{"compound": "bare w-ZnO(10-10)", "system": "ordered monolayer of the phosphonic acid C12H11O3P (R-PO(OH)2 → RPO3H* + H*, R = biphenyl-4-yl, H* on a surface anion), coverage 3.98 molecules nm⁻², 2 per surface cell", "method": "r2SCAN+rVV10 on rev-vdW-DF2 geometries", "remark": "not checked against measurements; protons moved, so the layer isn't quite the equation's product", "SAM formation energy per molecule vs the unfunctionalized surface and gas-phase precursor (negative if exothermic) [eV]": -3.87}
{"compound": "clean Rh(111) single-crystal surface", "system": "ordered monolayer of the thiol C11H25NS (R-SH → RS* + ½ H2, R = 11-aminoundecyl), coverage 4.6 molecules nm⁻², 2 per surface cell", "method": "r2SCAN+rVV10 on rev-vdW-DF2 geometries", "remark": "not checked against measurements", "SAM formation energy per molecule vs the unfunctionalized surface and gas-phase precursor (negative if exothermic) [eV]": -3.11, "bare-surface work function Φ0 [eV]": 5.25}
{"compound": "clean Al(111) single-crystal surface", "system": "ordered monolayer of the phosphonic acid C6H2F5O3P (R-PO(OH)2 → RPO3H* + ½ H2, R = pentafluorophenyl), coverage 4.15 molecules nm⁻², 2 per surface cell", "method": "BEEF-vdW on rev-vdW-DF2 geometries", "remark": "not checked against measurements; a thicker slab binds a little more weakly", "SAM formation energy per molecule vs the unfunctionalized surface and gas-phase precursor (negative if exothermic) [eV]": -2.46}
{"compound": "clean Ta(110) single-crystal surface", "system": "ordered monolayer of the carboxylic acid C12H25NO2 (R-COOH → RCOO* + ½ H2, R = 11-aminoundecyl), coverage 5.21 molecules nm⁻², 2 per surface cell", "method": "rev-vdW-DF2", "remark": "not checked against measurements; a carboxylate has bent over, and binds through its carbon too", "SAM formation energy per molecule vs the unfunctionalized surface and gas-phase precursor (negative if exothermic) [eV]": -4.10, "SAM formation energy per area vs the unfunctionalized surface and gas-phase precursor (favorable when negative) [eV/nm²]": -21.4}
{"compound": "bare NiAl(110)", "system": "ordered monolayer of the phosphonic acid C11H26NO3P (R-PO(OH)2 → RPO3H* + ½ H2, R = 11-aminoundecyl), 3.46 molecules per nm², 2 per cell", "method": "rev-vdW-DF2", "remark": "not checked against measurements", "SAM formation energy per molecule vs the unfunctionalized surface and gas-phase precursor (negative if exothermic) [eV]": -3.17, "SAM formation energy per area vs the unfunctionalized surface and gas-phase precursor (favorable when negative) [eV/nm²]": -11.0, "bare-surface work function Φ0 [eV]": 4.92}
{"compound": "clean GaN(10-10) surface", "system": "ordered monolayer of the amine C10H6F17N (R-NH2 → RNH2*, R = 1H,1H,2H,2H-perfluorodecyl), coverage 3.04 molecules nm⁻², 1 per surface cell", "method": "BEEF-vdW on rev-vdW-DF2 geometries", "remark": "not checked against measurements; protons moved, so the layer isn't quite the equation's product", "SAM formation energy per molecule vs the unfunctionalized surface and gas-phase precursor (negative if exothermic) [eV]": -2.65}
{"compound": "clean Co(0001) single-crystal surface", "system": "ordered monolayer of the carboxylic acid C12H22O2 (R-COOH → RCOO* + ½ H2, R = undec-10-enyl), coverage 5.44 molecules nm⁻², 2 per surface cell", "method": "BEEF-vdW on rev-vdW-DF2 geometries", "remark": "not checked against measurements", "SAM formation energy per molecule vs the unfunctionalized surface and gas-phase precursor (negative if exothermic) [eV]": -1.26, "bare-surface work function Φ0 [eV]": 5.14}
{"compound": "clean AlN(10-10) surface", "system": "ordered monolayer of the carboxylic acid C13H23F3O2 (R-COOH → RCOO* + H*, R = 12,12,12-trifluorododecyl, H* on a surface anion), coverage 2.59 molecules nm⁻², 2 per surface cell", "method": "rev-vdW-DF2", "remark": "not checked against measurements", "SAM formation energy per molecule vs the unfunctionalized surface and gas-phase precursor (negative if exothermic) [eV]": -5.40, "SAM formation energy per area vs the unfunctionalized surface and gas-phase precursor (favorable when negative) [eV/nm²]": -14.0}